Simulation summary

When AuCu3-type Sn₃Th [Pm3̄m] (biaxial ε∥ = -3%, (001) plane) is calculated with rSCAN, the average in-plane normal stress (+ tensile, − compressive) is -2.596 GPa.
When Cd2Zn6S7Se [P3m1] (+0.8% biaxial strain in the (0001) plane) is calculated with GGA-PBEsol (remark: doubtful), the average in-plane normal stress (+ tensile, − compressive) is 1.030 GPa.
We ran r²SCAN on Cu₇InO₄ [C2/m] (+2.25% equibiaxial strain in (001), other strain components zero) and found that its average in-plane normal stress (+ tensile, − compressive) is 3.872 GPa.
When cubic perovskite NbO₃Sr (+2.4% equibiaxial strain in (001), other strain components zero) is calculated with GGA-PBEsol, the average in-plane normal stress (+ tensile, − compressive) is 9.444 GPa.
When Ge₃Si₂Sn [I4̄m2] (biaxial ε∥ = -1.5%, (001) plane) is calculated with GGA-PBE, the average in-plane normal stress (+ tensile, − compressive) is -1.804 GPa.
We ran rev-vdW-DF2 on GaGe₂SbTe₅ [P3m1] (biaxial ε∥ = -2.4%, (0001) plane) and found that its average in-plane normal stress (+ tensile, − compressive) is -1.841 GPa.
When CuHf₂Ni [Amm2] (biaxial ε∥ = -1%, (001) plane) is calculated with GGA-PBEsol (remark: doubtful), the average in-plane normal stress (+ tensile, − compressive) is -2.318 GPa.
When CuInPCl [I212121] (-1% biaxial strain in the (001) plane) is calculated with GGA-PBEsol (remark: doubtful), the average in-plane normal stress (+ tensile, − compressive) is -0.658 GPa.
When SnSb [Pmna] (-2% biaxial strain in the (001) plane) is calculated with GGA-PBEsol, the average in-plane normal stress (+ tensile, − compressive) is -1.643 GPa.
We ran GGA-PBE on CdZn5O6 [Cm] (-4.5% biaxial strain in the (010) plane) and found that its average in-plane normal stress (+ tensile, − compressive) is -6.301 GPa.
We ran GGA-PBEsol on AgBa₂Sb [Fm3̄m] (biaxial ε∥ = +3%, (001) plane) and found that its average in-plane normal stress (+ tensile, − compressive) is 1.913 GPa.
When Bi2RuFeO6 [R3] (+1% biaxial strain in the (0001) plane) is calculated with MACE-MPA-0 (machine-learned potential), the average in-plane normal stress (+ tensile, − compressive) is 0.403 GPa.